According to DFT (PBEsol), Ni2AuIn4 in R-3m, No. 166 has a K_0 of 95 GPa.